Simulation summary

Q: What does r2SCAN+U give for the cadmium nickel plutonium oxide CdNiPuO₆ (C2/c, #15)?
A: The energy above hull (E_hull) is 77 meV per atom, the theoretical density is 7.53 g cm⁻³ and the SOC-corrected formation energy is -1.816 eV atom⁻¹.

Task: estimate the r2SCAN+rVV10 result for TlKGeTe₂S (C2/m, #12).
Answer: energy above hull (E_hull) 24 meV per atom, cohesive energy (E_coh) 3.17 eV atom⁻¹, theoretical density 5.08 g cm⁻³ and SOC-corrected formation energy -0.575 eV atom⁻¹